Computed values

S incorporated on the O sublattice (S_O) (site 8 of 8) in ordered Mg0.125Cd0.375Zn0.5O [Pm, monoclinic] (1 in 16) was studied in r2SCAN, where its calculated largest gap near E_F equals 0.857 eV and its calculated E_LUMO − E_HOMO equals 0.857 eV.
The (11-20) face of CuInSn [R-3m, rhombohedral] (6.7 Å film) was studied in MS0, where its work function Φ equals 4.3 eV.
Within r2SCAN, a neutral native Ga interstitial (Ga_i) in ordered Ga0.75Al0.25Sb [P-4m2, tetragonal] (32-atom cell, from the pure elements) is found to have an energy of formation of 2.1 eV.
Au2BaInSn [P4/nmm, tetragonal] was studied in HSE06, where its calculated bandgap equals 0.0 eV.
A (100)-oriented film of AgAuSc (about 9 Å thick, with Cu for the outermost Ag) was studied in PBEsol, where its average nearest-neighbor distance equals 2.713 Å, its geometric thickness (center to center of the outermost atoms) equals 6.832 Å and its minimum distance d_min from a substitution site to any atom in the rest of the slab equals 2.647 Å.
MnCo4 [P-1] was studied in BEEF-vdW, where its DOS within ~0.4 eV of E_F equals 1.281 states/eV per atom, its spin polarization ratio near the Fermi energy equals -39.06 % and its largest atomic spin magnetic moment equals 2.671 Bohr magnetons.
Cl8Ge2Sn [C2/m, monoclinic] was studied in r2SCAN+rVV10, where its mass density equals 3.101 g/cm^3, its average nearest-neighbor distance equals 2.405 Å, its lattice constant a equals 11.56 Å, its b equals 8.645 Å, its c-axis lattice parameter equals 6.186 Å and its lattice parameter β (conventional cell) equals 108.4 degrees.
Ba4AgZn3 [Pmm2] was studied in r2SCAN, where its lattice constant a equals 4.706 Å, its b equals 5.155 Å and its c-axis lattice parameter equals 11.70 Å.
O4SeTe [C222_1, orthorhombic] was studied in r2SCAN (remark: doubtful), where its directionally averaged hole effective mass (harmonic mean) equals 2.258 m_0.
Within r2SCAN+D3(BJ), a neutral Cu interstitial in Ga5AlAs2Sb4 [Pmm2] (24-atom cell, from the pure elements) (remark: doubtful) is found to have an energy of formation of 1.8 eV.
Within r2SCAN, Cd substituting for Sn in Zr6AuSn [Pm-3] (1 in 4) is found to have a DOS within ~0.4 eV of E_F of 0.840 states/eV per atom.
Within HISS, the (001) face of Cl3RbSr [Pnma, orthorhombic] (11.4 Å film) is found to have an ionisation energy of 8.2 eV.